DFT results

AM05 gives Hf4CN3 (space group C2/m) (C2/m chemical order, 38% hetero-pairs) (remark: doubtful: it includes the strain energy of another functional's geometry) an energy relative to the C2/m order with 46% unlike pairs of 7.165 meV/atom.
r2SCAN meta-GGA gives Sc3InN4 (space group C2/c) an energy relative to the C2/m order with 46% unlike pairs of -7.094 meV/atom.